{"compound": "triclinic NaCuFe₂S₄", "space_group": "P1̄, #2", "method": "r2SCAN", "density [g/cm3]": 3.43, "energy relative to competing phases [meV/atom]": 56, "E_coh [eV atom⁻¹]": 3.93}
{"compound": "CsLi5S3", "space_group": "P4/nmm", "method": "PBE", "ΔEf [eV atom⁻¹]": -1.3}
{"compound": "tetragonal RbBiCu₂F₈", "space_group": "I422, #97", "method": "r2SCAN", "density [g/cm3]": 5.31, "energy relative to competing phases [meV/atom]": 30, "E_coh [eV atom⁻¹]": 3.78}
{"compound": "anti-Ruddlesden-Popper Ba₄Bi₂O", "method": "PBE", "density [g/cm3]": 6.14, "energy relative to competing phases [meV/atom]": 7, "E_coh [eV atom⁻¹]": 3.71}
{"compound": "LiTaF6", "space_group": "P42/m", "method": "r2SCAN", "V/N [Å3/atom]": 16}
{"compound": "rhombohedral Gd₄C₂H₂Se", "space_group": "R3̄m, #166", "method": "r2SCAN", "ΔEf [eV atom⁻¹]": -0.9}
{"compound": "tetragonal BaHfN₂", "space_group": "P4/nmm, #129", "method": "r2SCAN", "density [g/cm3]": 7.97, "energy relative to competing phases [meV/atom]": -129, "E_coh [eV atom⁻¹]": 6.07}
{"compound": "orthorhombic NpSi", "space_group": "Pnma, #62", "method": "r2SCAN", "density [g/cm3]": 9.74, "energy relative to competing phases [meV/atom]": -62, "E_coh [eV atom⁻¹]": 5.14, "electronic DOS g(EF) [per eV per atom]": 0.61}
{"compound": "cubic Ba₂ZrTiO₆", "space_group": "Fm3̄m, #225", "method": "r2SCANh", "V/N [Å3/atom]": 14}
{"compound": "tetragonal CoTi₄Te₄", "space_group": "I4/m, #87", "method": "PBEsol", "ΔEf [eV atom⁻¹]": -0.7}
{"compound": "monoclinic NbI₃Br₂", "space_group": "C2/m, #12", "method": "r2SCAN+D4", "ΔEf [eV atom⁻¹]": -0.7}
{"compound": "rhombohedral La₂CuRhO₆", "space_group": "R3̄, #148", "method": "r2SCAN+rVV10", "V/N [Å3/atom]": 12}
{"compound": "triclinic MoSCl", "space_group": "P1̄, #2", "method": "optB88-vdW", "magnetization M [μB/atom]": 0.0}
{"compound": "tetragonal iron(II) aluminate (FeAl₂O₄)", "space_group": "I4₁/amd, #141", "method": "r2SCAN+U", "modulus of elasticity in shear [GPa]": 86, "Young's modulus E [GPa]": 226, "observed": "FeAl2O4 (hercynite spinel, Fd-3m): shear modulus 84 GPa"}
{"compound": "monoclinic Sr(OH)₂·H₂O", "space_group": "Pm, #6", "method": "r2SCAN+rVV10", "magnetization M [μB/atom]": 0.0}
{"compound": "orthorhombic VCoB₂", "space_group": "Pnma, #62", "method": "r2SCAN", "density [g/cm3]": 6.43, "energy relative to competing phases [meV/atom]": 109, "E_coh [eV atom⁻¹]": 5.94, "electronic DOS g(EF) [per eV per atom]": 0.59}